DFT results

monoclinic Sc₅S₆ (space group C2/m), dilute limit of Rh doping | DFT-r2SCAN (remark: it replaces S) | ΔH_sol at saturation: 1.38 eV | solute relaxation volume: -3.0 Å³ per solute atom
cubic HfRh (space group Pm3̄m), dilute limit of Si doping | DFT-r2SCAN (remark: it replaces Rh) | ΔH_sol at saturation: 1.47 eV | solute relaxation volume: 1.0 Å³ per solute atom
antiperovskite Sc₃InN, dilute limit of Al doping | DFT-r2SCAN (remark: it replaces In) | ΔH_sol at saturation: -0.01 eV | solute relaxation volume: -3.1 Å³ per solute atom
hexagonal Ti₃SiN₂ (space group P6₃/mmc), dilute boron-on-nitrogen substitution | DFT-r2SCAN | ΔH_sol at saturation: 0.87 eV | solute relaxation volume: 3.9 Å³ per solute atom
hexagonal Y₃NiIr₂In₃ (space group P6̄2m), dilute limit of Al doping | DFT-r2SCAN (remark: it replaces In) | ΔH_sol at saturation: 0.31 eV | solute relaxation volume: -5.7 Å³ per solute atom
half-Heusler ZrNiBi, dilute limit of Cr doping | DFT-r2SCAN (remark: it replaces Bi) | ΔH_sol at saturation: -0.82 eV | solute relaxation volume: -5.3 Å³ per solute atom
CsCl-type ScAl, dilute limit of Co doping | DFT-r2SCAN (remark: it replaces Al) | ΔH_sol at saturation: -0.03 eV | solute relaxation volume: -4.5 Å³ per solute atom | solute magnetic moment: 1.8 μ_B
L12 Ni₃Si, dilute limit of Te doping | DFT-r2SCAN (remark: it replaces Si) | ΔH_sol at saturation: 1.29 eV | solute relaxation volume: 9.4 Å³ per solute atom
perovskite Ti₃AlC, dilute oxygen-on-carbon substitution | DFT-r2SCAN | ΔH_sol at saturation: 0.65 eV | solute relaxation volume: -3.3 Å³ per solute atom
rhombohedral Eu₂Mn₅Al₁₂ (space group R3̄m), dilute limit of Sc doping | DFT-r2SCAN (remark: it replaces Eu) | ΔH_sol at saturation: 0.77 eV | solute relaxation volume: -11.2 Å³ per solute atom | solute magnetic moment: -0.2 μ_B
tetragonal SrAl₄ (space group I4/mmm), dilute limit of Si doping | DFT-r2SCAN (remark: it replaces Al) | ΔH_sol at saturation: 0.28 eV | solute relaxation volume: -5.5 Å³ per solute atom | maximum binding energy between the solute and a neighbouring vacancy: 0.46 eV
AlB2-type YSi₂, dilute limit of W doping | DFT-r2SCAN (remark: it replaces Si) | ΔH_sol at saturation: 1.75 eV | solute relaxation volume: 7.2 Å³ per solute atom | maximum binding energy between the solute and a neighbouring vacancy: -0.51 eV